DFT results

SrTeSe (space group Cc) | HSE06 (remark: doubtful: it includes the strain energy of another functional's geometry) | ΔE_mix vs. C2/c SrSe₂ and C2/c SrTe₂ 19.95 meV/atom